DFT results

The Mg–O complex (Mg(Al)–O(N)) in Al1 N1 (charge +1, spin 1/2, about Cs symmetry, nucleus: N with 4 Al at 1.89 to 1.90 Å, 2.92 Å from the atom with the most spin, mean of 2 alike) was studied in r2SCAN on HSE06 geometries (remark: in a test radical the isotropic part was over 25% off the all-electron value), where its isotropic ¹⁴N hyperfine coupling a equals 3.44 MHz and its axial ¹⁴N hyperfine coupling b (A∥ = a + 2b) equals 3.40 MHz.
The Rh interstitial (Rh(i)) in Ga1 N1 (charge +1, spin 1, about C3v symmetry, nucleus: N with 4 Ga at 1.92 to 2.13 Å and 1 Rh at 2.22 Å, 2.22 Å from the atom with the most spin, mean of 3 alike) was studied in r2SCAN on HSE06 geometries (remark: in a test radical the isotropic part was over 25% off the all-electron value), where its isotropic ¹⁴N hyperfine coupling a equals 14.0 MHz and its axial ¹⁴N hyperfine coupling b (A∥ = a + 2b) equals 1.84 MHz.